{"compound": "Ge2N2S", "space_group": "Cmc21", "method": "AK13", "remark": "doubtful", "directional harmonic mean hole mass ⟨1/m_h*⟩⁻¹ [m0]": 1.159}
{"compound": "monoclinic ordered ZnSe0.25Te0.75", "space_group": "Cm", "method": "DFT (PBEsol)", "directional harmonic mean hole mass ⟨1/m_h*⟩⁻¹ [m0]": 0.231, "Hill-averaged shear modulus G_H [GPa]": 24.29, "Hill-averaged Young's modulus [GPa]": 63.18, "VRH Poisson's ratio": 0.300, "longitudinal sound velocity v_l (polycrystalline) [km/s]": 3.879, "transverse sound velocity v_t of the polycrystalline aggregate [km/s]": 2.072}
{"compound": "tetragonal GaNa3I4", "space_group": "I4/mmm", "method": "DFT (PBEsol)", "directional harmonic mean hole mass ⟨1/m_h*⟩⁻¹ [m0]": 0.308, "Hill-averaged shear modulus G_H [GPa]": 9.17, "Hill-averaged Young's modulus [GPa]": 23.53, "C11 [GPa]": 41.61, "C12 [GPa]": 6.23}
{"compound": "rhombohedral Ga2CaP2O7", "space_group": "R32", "method": "DFT (r2SCAN)", "directional harmonic mean hole mass ⟨1/m_h*⟩⁻¹ [m0]": 1.854}
{"compound": "orthorhombic CuAgBaS2", "space_group": "Cmme", "method": "DFT (PBEsol)", "directional harmonic mean hole mass ⟨1/m_h*⟩⁻¹ [m0]": 0.582, "Hill-averaged shear modulus G_H [GPa]": 20.58, "Hill-averaged Young's modulus [GPa]": 55.53, "highest Γ-point phonon frequency of the simulation cell [1/cm]": 387.8, "VRH Poisson's ratio": 0.349, "longitudinal sound velocity v_l (polycrystalline) [km/s]": 3.868}
{"compound": "CsCrSe2", "space_group": "R-3m", "method": "r2SCAN+rVV10", "remark": "doubtful", "directional harmonic mean hole mass ⟨1/m_h*⟩⁻¹ [m0]": 0.853}
{"compound": "triclinic NbRbI2Cl4", "space_group": "P-1", "method": "TASK", "remark": "doubtful", "directional harmonic mean hole mass ⟨1/m_h*⟩⁻¹ [m0]": 1.905}
{"compound": "ScSiSe3", "space_group": "R-3", "system": "sheet, 2 layers", "method": "DFT (LDA)", "remark": "doubtful", "directional harmonic mean hole mass ⟨1/m_h*⟩⁻¹ [m0]": 8.089}